We ran LDA on r2SCAN+rVV10 geometries on the TiN/o-Hf₀.₅Zr₀.₅O₂/TiN stack in short circuit ((001)-oriented Pca2_1 film, Ti-terminated (111) electrodes) (8 cation planes thick, ordered alloy, rock-salt TiN strained to fit the film, single domain, polarization counted from cubic fluorite, with Si in place of all the outermost cations at its top interface, polarized toward the top interface) (remark: not checked against measurements; an interface reacted; the reference film became distorted at an interface) and found that its change in electron barrier height at the top interface relative to the stoichiometric interface is 0.00 eV.
When a shorted capacitor of polar (Pca21) ZrO2 (111) between Ru(0001) electrodes (6 cation planes thick, hcp Ru strained to fit the film, abrupt single-domain model, polarization counted from cubic fluorite, with 1/2 O added and 1/2 H added for each outermost cation at its top interface, polarized toward the top interface) is calculated with r2SCAN+rVV10 (remark: not checked against measurements), the change in electron barrier height at the top interface relative to the stoichiometric interface is 0.46 eV.
We ran LDA on r2SCAN+rVV10 geometries on the short-circuited Ir/o-Hf₀.₅Zr₀.₅O₂/Ir heterostructure (polar Pca2_1 phase, all layers (111)-oriented) (6 cation planes thick, ordered alloy, fcc Ir strained to fit the film, abrupt single-domain model, polarization counted from cubic fluorite, with 1/2 O added for each outermost cation at its top interface, polarized toward the top interface) (remark: not checked against measurements) and found that its change in electron barrier height at the top interface relative to the stoichiometric interface is 0.31 eV.
When the TiN/o-HfO₂/TiN stack in short circuit ((001)-oriented Pca2_1 film, Ti-terminated (111) electrodes) (8 cation planes thick, rock-salt TiN strained to fit the film, abrupt single-domain model, polarization counted from cubic fluorite, with 1/2 O added and 1/2 H added for each outermost cation at its top interface, polarized toward the top interface) is calculated with TASK on r2SCAN+rVV10 geometries (remark: not checked against measurements), the change in electron barrier height at the top interface relative to the stoichiometric interface is -0.18 eV.
When a shorted capacitor of wurtzite Al0.67Sc0.33N (0001) between Pt(111) electrodes (8 cation planes thick, ordered alloy with zigzag chains of the rarer cation, fcc Pt strained to fit the film, single domain, with In in place of all the outermost cations at its top interface, polarized away from the top interface) is calculated with RPBE on r2SCAN+rVV10 geometries (remark: not checked against measurements; an interface reacted), the change in electron barrier height at the top interface relative to the stoichiometric interface is 0.57 eV.
We ran RPBE on r2SCAN+rVV10 geometries on the TaN/o-Hf₀.₅Zr₀.₅O₂/TaN stack in short circuit ((001)-oriented Pca2_1 film, Ta-terminated (111) electrodes) (8 cation planes thick, ordered alloy, rock-salt TaN strained to fit the film, abrupt single-domain model, polarization counted from cubic fluorite, with 1/2 O removed and 1/2 N added for each outermost cation at its top interface, polarized away from the top interface) (remark: not checked against measurements; an electrode reconstructed; an electrode reconstructed in the reference capacitor) and found that its change in electron barrier height at the top interface relative to the stoichiometric interface is 0.33 eV.
We ran LDA on r2SCAN+rVV10 geometries on an orthorhombic (Pca2_1) Hf₀.₅Zr₀.₅O₂(111) ferroelectric capacitor with Ru(0001) electrodes at zero bias (6 cation planes thick, ordered alloy, hcp Ru strained to fit the film, abrupt single-domain model, polarization counted from cubic fluorite, with Mg in place of all the outermost cations and 1 O removed for each outermost cation at its top interface, polarized toward the top interface) (remark: not checked against measurements) and found that its change in electron barrier height at the top interface relative to the stoichiometric interface is 0.23 eV.
When a shorted capacitor of wurtzite AlN (0001) between Ti-ended TiN(111) electrodes (8 cation planes thick, rock-salt TiN strained to fit the film, abrupt single-domain model, with 2/3 N added for each outermost cation at its top interface, polarized away from the top interface) is calculated with LDA on r2SCAN+rVV10 geometries (remark: not checked against measurements; an electrode reconstructed; sensitive to spin in the reference capacitor), the change in electron barrier height at the top interface relative to the stoichiometric interface is 0.85 eV.